DFT results

Calculations on HCOOH on Si(100)-(2×1) with each dimer atom capped by a single F (intact molecule, surface coverage 0.85 nm^-2) with r2SCAN+rVV10 (remark: at best metastable, as a reacted form is lower in r2SCAN+rVV10) yield a d_min(H···F) for O-H···F hydrogen bonds donated by the adsorbate of 1.76 angstrom, a largest C-O bond length change upon adsorption of -0.029 angstrom, a largest O-H bond length change upon adsorption of 0.006 angstrom and a largest C-H bond length change upon adsorption of -0.005 angstrom.